Calculated properties

In-Ga-Zn oxide (amorphous, 2:1:2 metal atomic ratio), Ga atom (bonded to 4 O; 3.29 Å from the defect) at an O vacancy (charge +2; the missing O was bonded to 1 In, 1 Ga and 1 Zn; nearest metals Ga at 1.9 Å, Zn at 2.0 Å, In at 2.6 Å, Ga at 3.3 Å and Ga at 3.3 Å) by LAK on r2SCAN geometries (remark: such values missed their lab check; a learned potential made the glass; includes a lasting rearrangement of the glass) -> ⁷¹Ga quadrupole coupling constant (C_Q) 17.1 MHz
chlorinated (-111) facet of m-HfO2 carrying 9.2 Cl per square nanometre, ligand transfer Cl* + HBr → Br* + HCl, which hands Br to a top Hf atom (originally bonded to 4 O and 3 Cl), 1.31 nm² cell by HSE06-D3(BJ)//r2SCAN+rVV10 (remark: not checked against measurements; a far lower form of the product probably exists; includes the strain of a crowded layer) -> energy change of reaction, separated reactants to products after desorption -0.03 eV, ΔE_rxn (separated reactants → adsorbed products, before desorption) -0.31 eV, ΔE_des of the gaseous product 0.28 eV
hydroxylated (010) face of beta-Ga2O3 bearing 5.8 terminal and 5.8 bridging OH groups per square nanometer, O atom (in C2H5O; bonded to C, and to Ga of the surface; accepting an H bond from O) of the adsorbed product of the step OH* + EtOH → OEt* + H2O, coverage 0.73 per nm² by PBEsol ΔSCF on r2SCAN+rVV10 geometries (remark: its lab check passed, but had no case like this; the product may have lower forms) -> O 1s core ionization energy (relative to the vacuum level of the surface with no adsorbate, calibrated using one experimental peak) 536.15 eV, O 1s CLS relative to the substrate component 0.38 eV
In-Ga-Zn oxide (amorphous, 2:1:3 metal atomic ratio), O atom (of a hydroxyl; neighbours Zn at 2.10 Å (which has 4 O), In at 2.24 Å (6 O), In at 2.30 Å (6 O); H at 0.984 Å; 0.98 Å from the defect) at interstitial H (charge +1; as a hydroxyl; nearest metals Zn at 2.4 Å, Zn at 2.4 Å, In at 2.5 Å, In at 2.6 Å and In at 2.7 Å), 1 eV broadening, energy scale calibrated to ZnO's measured peak by r2SCAN with a full core hole (remark: such values missed their lab check; a learned potential made the glass) -> X-ray absorption onset E_onset at the O K edge (0.25 Mb criterion) 533.55 eV, center of mass of the O K-edge XAS spectrum between 528 and 548 eV 539.18 eV, photon energy of the 1st of 2 absorption maxima at the oxygen K edge 536.6 eV, O K-edge XAS peak position (peak 2 of 2) 538.0 eV
elementary step AlH(dmap)(ads) → AlH(ads) + dmap(ads) on NiAl(100) with Al termination, dmap: 1-dimethylamino-2-propoxide by optB88-vdW//rev-vdW-DF2 (remark: this method puts whole depositions too far uphill) -> reaction energy E_rxn, non-interacting separate adsorbates -0.13 eV
Pmc21 MgZnO2 doped with 2.6×10^21 cm^-3 Sn on Mg sites (12.5% substitution), ordered alloy, periodic array of neutral dopants, at the undoped r2SCAN lattice, no spin-orbit coupling by HSE06 on r2SCAN geometries (remark: not checked against measurements; the host is distorted throughout the cell) -> calculated centroid of the second-lowest in-gap impurity band, measured from the valence band maximum 1.92 eV, calculated lower band edge of the next-to-lowest impurity band in the gap, above E_V 1.46 eV, calculated upper edge of the second-lowest in-gap impurity band relative to the VBM 2.03 eV, fraction of states filled in the second-lowest impurity band in the band gap 100 %, localisation on Sn of the next-to-lowest impurity band in the gap 35 %, localization on the atoms neighbouring Sn of the second-lowest in-gap impurity band 50 %
the reactant complex of the gas-phase ligand exchange Ni(CH2CHCH2)Cp + Al(C2H5)3 → Ni(C2H5)Cp + Al(CH2CHCH2)(C2H5)2, singlet by PW6B95-D3(BJ)//ωB97X-D3(BJ) (remark: not checked against measurements) -> ΔH_298 with respect to the isolated reactants -46.6 kJ/mol
In-Ga-Zn oxide (amorphous, 3:1:1 metal atomic ratio), In atom (bonded to 5 O; 3.37 Å from the defect) at an O vacancy (charge +2; the missing O was bonded to 3 In and 1 Zn; nearest metals In at 2.5 Å, In at 2.6 Å, Zn at 2.7 Å, In at 2.9 Å and In at 3.4 Å) by r2SCAN (remark: such values missed their lab check, which had only other elements; a learned potential made the glass) -> ¹¹⁵In quadrupole coupling C_Q (eQV_zz/h) -230 MHz, quadrupole asymmetry parameter η 0.49